Simulation summary

r2SCAN with spin-orbit coupling gives CdBe4Te5 (I-4) a r2SCAN overall share of valence-band-edge spins along a single axis of 50 %, a r2SCAN spin splitting at the conduction band minimum of 2 meV and a valley splitting Δ<sub>v</sub> of the valence band edge at the r²SCAN level of 0.000 meV.